Crystal  Case  Theory  Remark  Result
ZnO (zinc(II) oxide)  copper substitutional on zinc complexed with a nitrogen substitutional on oxygen, charge +3, spin 1/2, about Cs symmetry, nucleus: N with 1 O at 1.25 Å and 1 Cu at 1.88 Å, part of the defect and with the most spin  PBEsol on HSE06 geometries  may be spin-contaminated  ¹⁴N isotropic hyperfine coupling constant 13.0 MHz; axial part b of the ¹⁴N hyperfine interaction (A∥ = a_iso + 2b) -19.8 MHz; CQ(¹⁴N) -3.30 MHz; spin density integrated over the atom's Voronoi cell 0.686 electrons
polar orthorhombic (Pca21) ZrO2 with Se on 6.25% of the anion sites  stress-free, Zr32O60Se4 cell, uniform polarization reversal with oxygen crossing the cation planes, through Pbcm  DFT-r2SCAN  the same calculation in r2SCAN+rVV10 missed its lab check; real films switch at far lower fields  Ec,int from the path's maximum slope, forward direction 11.7 MV/cm; intrinsic coercive field for backward switching, from the steepest slope of the energy path 11.8 MV/cm